{"formula": "Hf2ZrTiS4Se4", "sg": "C2/m", "xc": "rVV10", "remark": "doubtful: the cell and its end members may not have kept one structure", "mixing energy relative to HfZrS2Se2 and HfTiS2Se2 in the P2/m structure [meV/atom]": 4.902}